{"formula": "low-cristobalite SiO2(101) (single-silanol coverage: 4.9 nm⁻²)", "case": "band of the rock of CH3 bonded to N (mixed with the antisymmetric deformation of CH3 bonded to N; the 2nd highest in wavenumber of 4 such; one mode per cell) at the reacting site after the step O-H* + SiMe2(NMe2)2 → O-SiMe(NMe2)2* + CH4, 1.6 nm² surface cell", "xc": "r²SCAN+rVV10", "remark": "not checked against measurements; the product may have lower forms", "infrared intensity (per cell, field normal to the surface) [km/mol]": 0.9}